DFT results

Within DFT-PBEsol, an atomically thin sheet of Ge₃H (H → Br in the outermost H layer) is found to have an average distance from each atom to its closest neighbor of 2.386 Å, a thickness between the outermost atoms of 11.96 Å and a shortest interatomic distance between a substituted site and the remainder of the film of 2.318 Å.
The (100) surface of FeB-type HfSi in Pnma (10.2 Å film) was studied in PET-OMat-S (machine-learned potential), where its surface energy σ equals 2.30 J m⁻².
Within DFT (r2SCAN), the (10-10) face of Ga₃AlIn₂N₆ in P31m (d_slab = 14.8 Å) is found to have an E_vac − E_VBM of 5.59 eV.
A sheet of CdCl2 in R-3m (1 layer) was studied in HSE06@PBE, where its E_vac − E_CBM equals 3.59 eV.